First-principles data

crystal, symmetry, case, theory, result, experiment
KLuZnPo3, Cmcm, -, r2SCAN+rVV10, electron DOS mass 0.23 m₀; smallest principal value of the conduction-band effective mass tensor 0.15 m₀; effective electron mass mn* in the direction of largest mass 0.35 m₀; energy separation to the next conduction band at the CBM 0.65 eV; valence-band DOS effective mass 0.53 m₀; lowest hole effective mass in any crystal direction 0.12 m₀, -
alabandite (manganese monosulfide), -, -, r2SCAN+rVV10, ρ_calc 4.24 g/cm^3; ΔE vs. competing phases 13 meV atom⁻¹; E_coh 4.36 eV atom⁻¹, "density = 3.99 g/cm³ (cubic, theoretical density), cohesive energy = 773.7 kJ/mol, or 4.009 eV per atom (enthalpy of atomisation at 298 K)"
211 MAX phase vanadium aluminium carbide, -, -, "r2SCAN+rVV10, from the Fermi surface", average Drude plasma frequency 4.10 eV, -
Ba2HfSnO6, Fm-3m, -, "r2SCAN, averaged at 300 K", ⟨mh*⟩ 2.02 m₀, -
ordered ZnSn0.5Ge0.5N2, Pmn21, temperature: 300, r²SCAN, "phonon thermal conductivity κph in the direction where it is highest, from the Boltzmann equation with r2SCAN at 300 K 48.45 W/(m·K); mean κ_lat at 300 K with no phonon–isotope scattering (r2SCAN phonon BTE) 48.67 W/(m·K); four-phonon scattering fraction for heat-carrying modes at 300 K from the Boltzmann transport equation with r2SCAN 4 %; phonon mean-free-path at a normalised accumulated thermal conductivity of 0.5 at 300 K (Peierls–Boltzmann equation, r²SCAN) 402.9 nm", -
SrPd3H, Pm-3m, -, r²SCAN, ρ_calc 8.95 g/cm^3; ΔE vs. competing phases 91 meV atom⁻¹; E_coh 3.69 eV atom⁻¹; density of states at the Fermi level 0.22 per eV per atom, -
Li3AlF6, Pna21, -, r²SCAN, cell volume per atom 9 Å^3/atom, -
UV2O8 (uranyl metavanadate), C2/m, -, r2SCAN+rVV10, frequency of the lowest-lying optical mode 26 1/cm; top of the phonon spectrum at Γ with the LO–TO correction applied 1042 1/cm, -